Computed values

Calculations on adsorbed SiO on Ir(211) with rev-vdW-DF2 yield a ΔE_ZPE,ads of 0.06 eV, a q_Bader(ads) of 0.39 e, a work function change upon adsorption at one adsorbate per 1.09 nm² of 0.19 eV and a top harmonic vibrational frequency of the adsorbed species of 869 cm^-1. With rev-vdW-DF2, we obtain for SiCl3OCH(CH2N(CH3)2)(CH3) on Si-terminated NiSi2(111) a ΔE_ZPE,ads of 0.06 eV, a q_Bader(ads) of -0.03 e, a work function change upon adsorption at one adsorbate per 1.54 nm² of -0.67 eV and a top harmonic vibrational frequency of the adsorbed species of 3037 cm^-1. Calculations on SiH3F(ads) on IrSi(011) (b < a < c setting) with outermost Si layer with rev-vdW-DF2 (remark: some starts fell apart, so it may be short-lived) yield a ΔE_ZPE,ads of 0.01 eV, a q_Bader(ads) of -0.02 e, a work function change upon adsorption at one adsorbate per 1.57 nm² of 0.14 eV and a top harmonic vibrational frequency of the adsorbed species of 2198 cm^-1. With rev-vdW-DF2, we obtain for MoCp(CO)2(NO) adsorbed on Mo(321) a ΔE_ZPE,ads of -0.11 eV, a q_Bader(ads) of -3.33 e, a work function change upon adsorption at one adsorbate per 1.67 nm² of -0.42 eV and a top harmonic vibrational frequency of the adsorbed species of 3159 cm^-1. With rev-vdW-DF2, we obtain for CH3Cl on the silicon-terminated (021) surface of C49-phase TiSi2 (lattice parameters a < c < b) a ΔE_ZPE,ads of 0.02 eV, a q_Bader(ads) of 0.00 e, a work function change upon adsorption at one adsorbate per 1.36 nm² of -0.24 eV and a top harmonic vibrational frequency of the adsorbed species of 3081 cm^-1. With rev-vdW-DF2, we obtain for adsorbed SiH2Cl2 on Cu(111) a ΔE_ZPE,ads of -0.05 eV, a q_Bader(ads) of -0.18 e, a work function change upon adsorption at one adsorbate per 0.9 nm² of 0.14 eV and a top harmonic vibrational frequency of the adsorbed species of 1411 cm^-1. With rev-vdW-DF2, we obtain for Si-terminated hexagonal MoSi2(10-11) with adsorbed HBr a ΔE_ZPE,ads of 0.02 eV, a q_Bader(ads) of -0.07 e, a work function change upon adsorption at one adsorbate per 1.07 nm² of 0.22 eV and a top harmonic vibrational frequency of the adsorbed species of 2174 cm^-1. Calculations on adsorbed C2H6 on Ru(10-15) with rev-vdW-DF2 yield a ΔE_ZPE,ads of -0.02 eV, a q_Bader(ads) of 0.02 e, a work function change upon adsorption at one adsorbate per 1.35 nm² of -0.49 eV and a top harmonic vibrational frequency of the adsorbed species of 3030 cm^-1. With rev-vdW-DF2, we obtain for AlH2(N(CH3)2)/RhAl(110) (Al/Rh termination) a ΔE_ZPE,ads of 0 eV, a q_Bader(ads) of 0.71 e, a work function change upon adsorption at one adsorbate per 1.01 nm² of -0.65 eV and a top harmonic vibrational frequency of the adsorbed species of 2998 cm^-1. With rev-vdW-DF2, we obtain for Al(CH3CH(CH2)CH3)Cl2 on the Al-terminated Al3Ta(110) surface a ΔE_ZPE,ads of -0.01 eV, a q_Bader(ads) of -0.94 e, a work function change upon adsorption at one adsorbate per 1.4 nm² of 0.25 eV and a top harmonic vibrational frequency of the adsorbed species of 2989 cm^-1. Calculations on IrH(PF3)4 adsorbed on the Al/Ir-terminated IrAl(110) surface with rev-vdW-DF2 yield a ΔE_ZPE,ads of 0 eV, a q_Bader(ads) of -0.14 e, a work function change upon adsorption at one adsorbate per 1.79 nm² of -0.15 eV and a top harmonic vibrational frequency of the adsorbed species of 1911 cm^-1.